Calculated properties

Task: estimate the PBEsol ΔSCF on r2SCAN+rVV10 geometries result for an Os atom (bonded to 10 C) of gaseous bis(cyclopentadienyl)osmium (OsCp2) (molecule in isolation) (remark: its lab check passed, but lacked some of these elements; its calibration, in a metal, may not carry over; less sure for a transition metal in a compound).
Answer: vacuum-referenced Os 4f7/2 core-level binding energy calibrated against one experimental peak 56.00 eV

Task: estimate the harmonic transition-state theory on r2SCAN+rVV10//rev-vdW-DF2 result for the reaction Ti(N(CH3)2)3(NH2)(Cp)* → Ti(N(CH3)2)3Cp(NH)* + H* on N/Ti-terminated TiN(100) (remark: the same calculation in rev-vdW-DF2 missed its lab check on barriers).
Answer: base-10 logarithm of the forward reaction rate constant in s⁻¹ at 200 °C 2.6, base-10 logarithm of the forward reaction rate constant in s⁻¹ at 300 °C 4.3, base-10 logarithm of the forward reaction rate constant in s⁻¹ at 400 °C 5.5 and log10(k_rev/s⁻¹) at 300 °C, per site at unit coverages 5.8

Task: estimate the harmonic transition-state theory on optB88-vdW//rev-vdW-DF2 result for the elementary step SiH3I* + * → SiH3* + I* on Mo3Si(110) with Si termination (remark: the same calculation in rev-vdW-DF2 missed its lab check on barriers; it probably has a faster way to split).
Answer: base-10 logarithm of the forward reaction rate constant in s⁻¹ at 200 °C 11.8, base-10 logarithm of the forward reaction rate constant in s⁻¹ at 300 °C 11.9, base-10 logarithm of the forward reaction rate constant in s⁻¹ at 400 °C 12.0, log10(k_rev/s⁻¹) at 300 °C, per site at unit coverages 9.6 and log10 of the reaction probability per gas-surface collision at 300 °C 0.0

Q: What does harmonic transition-state theory on optB88-vdW//rev-vdW-DF2 give for the elementary step SiHI* + * → SiH* + I* on CoSi2(111) with Si termination (remark: the same calculation in rev-vdW-DF2 missed its lab check on barriers)?
A: The base-10 logarithm of the forward reaction rate constant in s⁻¹ at 200 °C is 8.5, the base-10 logarithm of the forward reaction rate constant in s⁻¹ at 300 °C is 9.3, the base-10 logarithm of the forward reaction rate constant in s⁻¹ at 400 °C is 9.8 and the log10(k_rev/s⁻¹) at 300 °C, per site at unit coverages is 7.9.

Q: What does RPBE give for interstitial F in Ni [Fm-3m] (in the lowest form on its migration path)?
A: The on-site magnetic moment of the solute is 0.1 Bohr magnetons and the total magnetization change on defect formation is 0.4 Bohr magnetons.

Task: estimate the ωB97X-D3(BJ) result for the gas-phase abstraction WH2Cp2 + H → WHCp2 + H2.
Answer: bond length r(W–H) (reactant 1, reacting bond) 1.70 Å, MBO(W–H) for the reacting bond in the first reactant 0.90 and Hirshfeld atomic charge on tungsten in reactant 1 0.17 e

Q: What does r2SCAN+rVV10 give for ZB Al0.75Sc0.25N containing hafnium dopants on 12.5% of cation sites and compensating cation vacancies at a site fraction of 4.17% (fully relaxed Al28Sc12Hf6N48 supercell, one special quasi-random structure) (remark: not checked against measurements)?
A: The unit-cell parameter a is 4.577 Å.

Task: estimate the HSE06 ΔSCF on r2SCAN+rVV10 geometries result for a surface Si atom (bonded to 3 Si, and to O of the adsorbate; 1.4 Å below the adsorbate-free surface's top heavy atom) beside reacted AlMe2(OiPr) (turned into C5H13AlFO (with F from the slab, on Si)) on Si(100)-(2×1), with one F on each dimer atom (coverage 0.85 per nm²) (remark: its lab check passed, but had no case like this; other products may be lower).
Answer: EB(Si 2p3/2) (adsorbate-free surface E_vac = 0, calibrated to one experimental line) 106.90 eV and Si 2p3/2 core-level shift with respect to the substrate line 1.18 eV

Q: What does harmonic transition-state theory on r2SCAN+rVV10//rev-vdW-DF2 give for the reaction Al(CH3CH(CH2)CH3)2(acac)* → Al(CH3CH(CH2)CH3)2* + acac* on Al-terminated θ-CuAl2(001) (acac: acetylacetonate) (remark: the same calculation in rev-vdW-DF2 missed its lab check on barriers; the surface itself rearranges; DFT didn't follow the whole path)?
A: The log10(k_rev/s⁻¹) at 300 °C, per site at unit coverages is 2.9.

Task: estimate the r2SCAN+rVV10 result for La,Si-codoped polar orthorhombic (Pca2_1) HfO2 with La on 6.25% and Si on 3.12% of the cation sites and compensating vacancies on 1.56% of the O sites (fully relaxed Hf29La2SiO63 supercell, one special quasi-random structure) (remark: not checked against measurements; a more distorted form of the stress-free polar phase is lower).
Answer: arithmetic mean of the Voigt and Reuss bulk moduli 210 GPa and Hill average of the shear modulus, μH 99 GPa

Task: estimate the LAK on r2SCAN geometries result for an O vacancy (charge +1; the missing O was bonded to 1 In, 1 Ga and 1 Zn; nearest metals Ga at 1.7 Å, Zn at 2.1 Å, In at 2.4 Å, Zn at 3.0 Å and Ga at 3.5 Å) in amorphous InGaZnO4 (remark: not checked against measurements; a learned potential made the glass; this form is never the stable one in HSE06).
Answer: rms width of the whole ESR spectrum from In, Ga and H hyperfine coupling 88.8 mT, overall ESR hyperfine broadening from In, Ga and H nuclei (standard deviation σ, single dominant nucleus excluded) 13.6 mT and spin-density participation ratio normalised to a cell of about 170 atoms 0.036

Task: estimate the LAK on r2SCAN geometries result for the F-43m phase of SiGe with C-for-Ge substitution at 6.25% of the Ge positions (doping level 1.5×10²¹ cm⁻³) (ordered-alloy model without spin-orbit coupling, periodic arrangement of neutral dopant atoms, undoped bulk r2SCAN cell dimensions) (remark: not checked against measurements).
Answer: energy of the L valley above the CBM (undoped) 0.451 eV

Task: estimate the DFT-HSE06 result for P adatom on free-standing monolayer 2H-WSe2.
Answer: most stable charge state for EF at midgap 0.00 e, highest thermodynamically stable charge state 1 e and stable charge state, min. -1 e

Task: estimate the r2SCAN ΔSCF on r2SCAN+rVV10 geometries result for an O atom (bonded to C, and to 2 Mo of the surface) of intact adsorbed CoCp(CO)2 on O(2×1)/Mo(110) with threefold-hollow adsorption at θ_O = 0.5 (coverage 0.89 × 10¹⁴ cm⁻²) (remark: not checked against measurements).
Answer: core-level O 1s binding-energy shift (relative to O bonded to C in gaseous CoCp(CO)2, after adding the adsorbate-free surface's work function) -2.46 eV, initial-state part of the O 1s shift (relative to O bonded to C in gaseous CoCp(CO)2, after adding the adsorbate-free surface's work function) 0.67 eV and final-state (screening) part of the O 1s shift (relative to O bonded to C in gaseous CoCp(CO)2, after adding the adsorbate-free surface's work function) -3.13 eV

Q: What does DFT-PBEsol give for rutile TiO2 ((110) film strained 25% of the way to the lattice of RhO2, space group Ima2) (remark: not checked against measurements; its symmetry isn't settled)?
A: The elastic strain energy relative to the stress-free state is 5.4 meV per formula unit, the in-plane stress (σxx + σyy)/2 (tensile positive) is 1.6 GPa, the film in-plane strain set through the basal cell parameter (positive in tension) is -0.68 % and the in-plane strain εc imposed through lattice constant c (tensile > 0) is 1.19 %.

Task: estimate the r2SCAN+rVV10 result for the reaction HfH3* + F* → Hf vacancy + HfH3F(g) at a top Hf atom (originally bonded to 5 F and 1 O) on amorphous HfO2 with 6.7 F/nm² (1.19 nm² surface cell) (remark: not checked against measurements; one patch of a glass that a learned potential made; the surface is metastable, as it has a lower form).
Answer: energy to desorb the etch product 4.90 eV

Task: estimate the CCSD(T)//ωB97X-D3(BJ) result for gaseous Pd(allyl) (name: (allyl)palladium) (remark: not checked against measurements).
Answer: vertical ionization potential 6.37 eV, adiabatic ionisation potential (AIP) 6.24 eV, AEA with rearrangement upon electron attachment 1.09 eV and anion VDE (rearranged anion structure) 1.37 eV

Task: estimate the B3LYP-D4/C-PCM result for the aqueous cleavage of the Nb-N bond of NbO(OH)2-NHNbO(OH)2 (a cluster model of the oxidised surface of a nitride of Nb) by OH⁻ (3 further explicit waters, etchant at 1 mol/L, hydrolysis) (remark: this method missed its lab check; the metal has fewer neighbors than in many solids, so may react far more easily than its film; the metal may hold too few waters; ωB97M-V's barriers on metals are below measured ones; forms with a further bridge, which can be much lower, were left out).
Answer: ΔG(lower → upper point) at T = 25 °C using the barrier-determining pair from ωB97M-V 45.4 kJ/mol

Task: estimate the r2SCAN + defect scattering theory result for off-center H on Al's site in Ni2Al3 [P-3m1] (the 2d Al site) (remark: not checked against measurements).
Answer: average residual resistivity per at.% over crystal directions, dilute limit 10.5 μΩ cm per at.%, specific residual resistivity along the a axis (dilute limit) 7.77 μΩ cm per at.% and dilute-limit defect resistivity per at.% for current along c 15.8 μΩ cm per at.%

Task: estimate the rev-vdW-DF2 result for adsorbed WO2F2 on W(110) (remark: this method missed its lab check on binding energies).
Answer: harmonic free energy of adsorption at 10 Pa and 200 °C -2.36 eV, harmonic free energy of adsorption at 10 Pa and 300 °C -2.08 eV and harmonic free energy of adsorption at 10 Pa and 400 °C -1.81 eV

Q: What does ωB97M-V//ωB97X-D3(BJ) give for the gas-phase dissociative ionization e⁻ + CF2=C=CF2 → C3F3⁺ + F + 2 e⁻ (parent molecule: tetrafluoroallene)?
A: The thermodynamic energy threshold E_thr at 0 K is 13.15 eV.

Task: estimate the DFT-r2SCAN result for Mn on Sc's site in Al3Sc [Pm-3m] (remark: not checked against measurements).
Answer: formation energy above that of the most favorable Mn site, at the Al-rich extreme where the formation energy of a native defect falls to zero 0.00 eV, formation energy above that of the most favorable Mn site, at the Sc-rich extreme where the formation energy of a native defect falls to zero 2.25 eV and formation energy relative to the most stable Mn site, at the midpoint of the chemical potential range 0.52 eV

Task: estimate the DFT-PBEsol result for Ca-doped monoclinic ZrO2 (P21/c) with Ca on 3.12% of cation sites and charge-compensating vacancies on 1.56% of O sites (polar-phase (001) in-plane lattice, ε∥ = -1%, this phase in its lowest-energy epitaxial orientation, single quasirandom Zr31CaO63 supercell) (remark: not checked against measurements).
Answer: minimum pseudocubic lattice parameter 5.004 Å, median of the three pseudocubic lattice parameters 5.206 Å and longest cell edge in the pseudocubic setting 5.340 Å

Q: What does RPBE//rev-vdW-DF2 give for CN adsorbed on Al/Ir-terminated IrAl(110) (remark: the same calculation in rev-vdW-DF2 missed its lab check)?
A: The formation energy (gas-phase references: CH4, NH3, H2) is 2.63 eV.

Q: What does rev-vdW-DF2 give for an ordered monolayer of the phosphonic acid C8H19O3P (R-PO(OH)2 → RPO3H* + ½ H2, R = octyl) on unmodified gold (111) (Γ = 3.92 molecules nm⁻², 2/cell) (remark: this kind of calculation missed its lab check; such changes were mostly too negative; without the herringbone reconstruction)?
A: The change in work function after coating (Δφ) is -0.67 eV.

Task: estimate the transition-state theory on HSE06-D3(BJ)//r2SCAN+rVV10 result for the reaction Ru(EtCp)* + H2 → RuH(EtCp)* + H* (with that H on an atom that held the fragment) on amorphous WO3 with 4.1 OH per nm² (a model of tungsten's native oxide), carrying the product of O-H* + Ru(EtCp)2 → O-Ru(EtCp)* + EtCpH (at a gas pressure of 10 Pa, in a 1.46 nm² simulation cell) (remark: not checked against measurements; its electronic state is in doubt; may be too low, as electrons probably enter the slab's coarsely sampled conduction band; one patch of a glass that a learned potential made; the product can fall back, so it assumes a further step that takes 1 s).
Answer: log₁₀ of the net reaction rate per surface site (s⁻¹) at 150 °C, side reactions ignored -15.3, log₁₀ of the net reaction rate per surface site (s⁻¹) at 250 °C, side reactions ignored -14.4, log₁₀ of the net reaction rate per surface site (s⁻¹) at 350 °C, side reactions ignored -13.8 and log₁₀ of the net reaction rate per surface site (s⁻¹) at 450 °C, side reactions ignored -13.3

Q: What does rev-vdW-DF2 give for CH2 bound to the silicon-terminated (10-11) face of hexagonal-phase MoSi2?
A: The net Bader charge of the adsorbate is -1.23 e, the ΔΦ_ads at an area of 1.07 nm² per adsorbate is -0.29 eV and the largest harmonic frequency of the adsorbed species is 3046 cm⁻¹.

Task: estimate the r2SCAN molecular dynamics result for the recoil ejection of S from the surface of single-layer MoS2 (sulfur at the very top of the slab, attached through 3 S–Mo bonds, recoiling perpendicularly outward, 0 K, 1.40 nm² cell) (remark: not checked against measurements).
Answer: threshold recoil energy 6.35 eV and Eth(recoil)/E_removal(frozen atoms) 1.05

Q: What does DFT-r2SCAN give for a defect pair of the oxygen self-interstitial and silicon substituting for indium in bixbyite In2O3 [Ia-3] (q = +1, 6-fold coordinated In site, host In–O bond lengths 2.13–2.23 Å)?
A: The q_Bader(O) for one atom 2.5 Å from the defect center (higher of 2 distinct values at this distance) is -1.26 e, the avg. Bader charge (2 In sites, 3.3 Å from defect center) is 1.94 e, the avg. Bader charge (4 In sites, 3.4 Å from defect center) is 1.94 e, the Bader charge on a single O atom at 3.4 Å from the defect centre is -1.28 e, the Bader charge on a single O atom at 3.8 Å from the defect centre is -1.27 e and the Bader charge on a single In atom at 3.8 Å from the defect centre is 1.92 e.

Task: estimate the transition-state theory on rev-vdW-DF2//r2SCAN+rVV10 result for the reaction Hacac → C5H7O2* + H* (by C-H scission; Hacac = acetylacetone (enol)) on OH-terminated disordered RuO2 layer on Ru(0001) at 3.8 OH/nm², modelling native ruthenium oxide (at a gas pressure of 10 Pa, in a 1.57 nm² simulation cell) (remark: this method missed its lab check on sticking probabilities; a structure isn't fully relaxed; its electronic state is in doubt; one patch of a glass that a learned potential made; the path was followed in a higher electronic state; with estimated vibrations).
Answer: log10 of the rate constant from the adsorbed state in s⁻¹ at 250 °C 5.3

Task: estimate the LAK + Boltzmann transport with a constant mean free path result for intermetallic SrSn3 [R-3m] (r²SCAN geometry) (remark: the same calculation in r2SCAN missed its lab check).
Answer: apparent carrier concentration from the magnitude of the mean Hall coefficient at 295 K 0.839 ×10²² cm⁻³ and Hall mobility per nm of mean free path at 295 K 2.66 cm2/V·s

Q: What does ωB97X-D3(BJ) give for gaseous ZrCp(NH2)⁺ (doublet, cation of: amido(cyclopentadienyl)zirconium)?
A: The shortest Zr–C bond length (central atom to ligand) is 2.367 Å, the longest center-to-ligand Zr–C distance is 2.533 Å, the Zr–N distance is 2.019 Å and the ∠(Cp_cent–Zr–N) is 154 °.